Simulation summary

| Crystal | Case | Method | Remark | Mean static electronic polarizability [Å³] |
|---|---|---|---|---|
| gaseous AlMe2(NH2) | name: amidodimethylaluminium | ωB97M-V without VV10//ωB97X-D3(BJ) | not checked against measurements | 9.21 |